Simulation summary

CuZnGaSe3 (space group Cm), temperature: 600, bands: hse06, carriers: electrons, doping: 19; strained cells' stresses (r2SCAN+rVV10); longitudinal modulus, as AMSET was given it: 111 GPa
cubic Ce₃Pt₃Sb₄ (space group #220), temperature: 600, carriers: electrons, doping: 19; strained cells' stresses (r2SCAN+rVV10); longitudinal modulus, as AMSET was given it: 177 GPa
In4Se3S (space group Cm), temperature: 300, bands: hse06, carriers: electrons, doping: 19; strained cells' stresses (r2SCAN+rVV10); longitudinal modulus, as AMSET was given it: 49 GPa
rhombohedral AsInSZn (space group #160); strained cells' stresses (r2SCAN); longitudinal modulus, as AMSET was given it: 101 GPa